Simulation summary

Calculations on As1 Ga5 Sc1 (P2<sub>1</sub>/c) with DFT (r2SCAN) yield a density of 5.56 g/cm³, an energy above competing phases of 64 meV/atom, a cohesive energy of 3.40 eV/atom and a states at Fermi level of 0.24 per eV per atom.
With DFT (r2SCAN), we obtain for Al1 Cu1 Hg2 S4 (I-4) a net magnetic moment of 0.00 μB/atom.
With r²SCAN+rVV10, we obtain for Se5 Sn1 Zn3 (P3m1) an energy above competing phases of 19 meV/atom.
With DFT (PBEsol), we obtain for Fe3 Lu2 Ru1 (P6<sub>3</sub>/mmc) a shear modulus of 54 GPa and a Young's modulus of 145 GPa.
With r²SCAN+rVV10, we obtain for Ni1 Sc2 Se5 (P1) a formation energy of -1.25 eV/atom.
With DFT (r2SCAN), we obtain for NbSe4 (P4/mcc) a bulk modulus of 56 GPa.
Calculations on Hg6 Po4 S4 Si1 (F-43m) with r²SCAN+rVV10 yield a net magnetic moment of 0.00 μB/atom.
Calculations on Fe1 Mo1 O6 Y2 (P2<sub>1</sub>/c) with hybrid DFT (HSE06) yield a net magnetic moment of 0.20 μB/atom.